Within r2SCAN, the tetragonal Hf2N3Rb (100) surface [I4/mmm] is found to have a surface energy per unit area of 1.2 J m-2. The (001) surface of Nb2Fe2CoSi [Cmcm] was studied in r2SCAN, where its surface energy per unit area equals 2.6 J m-2. the cubic MgPtTe (111) surface [F-43m] was studied in r2SCAN+rVV10, where its surface energy per unit area equals 1.0 J m-2. the monoclinic CoFeMn (101) surface [P21/m] was studied in r2SCAN, where its surface energy per unit area equals 2.2 J m-2. Within r2SCAN+rVV10, the NaCl-type ErSb (100) surface is found to have a surface energy per unit area of 0.8 J m-2. the orthorhombic Ca2Pt (001) surface [Pnma] was studied in r2SCAN, where its surface energy per unit area equals 0.7 J m-2. the triclinic Ba2Ge2O7Pb (001) surface [P-1] was studied in r2SCAN+rVV10, where its surface energy per unit area equals 0.5 J m-2. the cubic S6Sc5Se2 (210) surface [P4332] was studied in r2SCAN+rVV10 (remark: perhaps lowered by a distortion), where its surface energy per unit area equals 0.6 J m-2. Within r2SCAN+rVV10, the rhombohedral As2Cd2Se2Sr3 (10-17) surface [R-3m] is found to have a surface energy per unit area of 0.6 J m-2. the trigonal Nb2O6Sr (10-11) surface [P-31m] was studied in r2SCAN, where its surface energy per unit area equals 0.6 J m-2. Within r2SCAN, the triclinic Ba9O30Sn11 (110) surface [P1] is found to have a surface energy per unit area of 1.2 J m-2. The (010) surface of WNiPt [C2/c] (no spin) was studied in r2SCAN, where its surface energy per unit area equals 2.7 J m-2. the orthorhombic AlFeMn2 (112) surface [Pmma] was studied in r2SCAN, where its surface energy per unit area equals 1.8 J m-2. the corundum-type In2O3 (01-12) surface was studied in r2SCAN, where its surface energy per unit area equals 1.3 J m-2. Within r2SCAN+rVV10, the (40-1) surface of Y3RhC4 [C2/m] (remark: perhaps lowered by a distortion) is found to have a surface energy per unit area of 1.3 J m-2. Within r2SCAN, the cubic NiPt6Sc (211) surface [Fm-3m] is found to have a surface energy per unit area of 1.9 J m-2. the tetragonal Cl4CuNd (101) surface [I41/a] was studied in r2SCAN+rVV10, where its surface energy per unit area equals 0.3 J m-2. Within r2SCAN, the omega-Hf (11-21) surface is found to have a surface energy per unit area of 2.1 J m-2. the monoclinic FeN2O6 (110) surface [P21/c] was studied in r2SCAN+U+rVV10, where its surface energy per unit area equals 0.4 J m-2. Within r2SCAN, the orthorhombic Au4NiPd4Ta (001) surface [Amm2] (spin-restricted) is found to have a surface energy per unit area of 0.9 J m-2. the tetragonal Cl2F4Sr3 (102) surface [P4/nmm] was studied in r2SCAN+rVV10, where its surface energy per unit area equals 0.6 J m-2. Within r2SCAN, the (21-30) surface of Tb6FeSb2 [P-62m] is found to have a surface energy per unit area of 1.1 J m-2. Within r2SCAN, the orthorhombic FeNb2NiSi2 (010) surface [Pmc21] is found to have a surface energy per unit area of 2.9 J m-2. the orthorhombic BGeLiO5Zn (201) surface [Pbam] was studied in r2SCAN, where its surface energy per unit area equals 0.9 J m-2. The (100) surface of Ti4Os2O [Fd-3m] was studied in r2SCAN, where its surface energy per unit area equals 2.5 J m-2. The (100) surface of SrCaHf2O6 [P42/nmc] was studied in r2SCAN+rVV10, where its surface energy per unit area equals 1.5 J m-2. the tetragonal ordered NaMg2In0.8Ga0.2Te4 (122) surface [I-4] was studied in r2SCAN+rVV10, where its surface energy per unit area equals 0.4 J m-2. the orthorhombic Be6Ni5 (114) surface [Immm] (spin-restricted) was studied in r2SCAN, where its surface energy per unit area equals 2.5 J m-2. the rhombohedral HgPbS2 (10-17) surface [R-3m] was studied in r2SCAN+rVV10, where its surface energy per unit area equals 0.4 J m-2. Within r2SCAN+rVV10, the tetragonal Ag4InMg14SbTe20 (101) surface [I-4] (remark: may be polar) is found to have a surface energy per unit area of 0.5 J m-2. the pyrochlore Nd2O7Ti2 (331) surface was studied in r2SCAN, where its surface energy per unit area equals 1.2 J m-2. Within r2SCAN, the (100) surface of Mo2IrPt [Pmma] is found to have a surface energy per unit area of 2.6 J m-2.